Simulation summary

crystal, system, functional, magnetic moment summed over the atomic spheres of the SiCl at 10.32 fs [Bohr magnetons], magnetic moment summed over the atomic spheres of the SiCl at 23.74 fs [Bohr magnetons], magnetic moment summed over the atomic spheres of the SiCl at 36.56 fs [Bohr magnetons], magnetic moment summed over the atomic spheres of the SiCl at 54.16 fs [Bohr magnetons], magnetic moment summed over the atomic spheres of the SiCl at 73.96 fs [Bohr magnetons], magnetic moment summed over the atomic spheres of the SiCl at 98.16 fs [Bohr magnetons]
"Si0.5Ge0.5(100)-(2×1), with one H on each dimer atom, then modified (H replaced by Cl: 0.8 per nm²)", "recoil ejection of SiCl from the surface, kick along the outward normal to the group SiCl as a whole, which has 3 Si-Ge bonds to the surface and whose Si lies 1.94 Å below the highest atom, 1.22 nm² cell at 0 K, one trajectory after a recoil of 8.045 eV", r2SCAN molecular dynamics, 0.00, 0.00, 0.00, 0.10, 0.00, 0.00